| formula | theory | remark | migration energy of the Nb–vacancy pair on Ir sites along [1$\bar{1}$0] [eV] | migration energy of the Nb–vacancy pair on Ir sites along [33$\bar{2}$] [eV] |
|---|---|---|---|---|
| Nb diffusion along the Σ11 (113)[1$\bar{1}$0] symmetric tilt grain boundary in fcc Ir | RPBE | the same calculation in r2SCAN missed its lab check | 1.38 | 2.36 |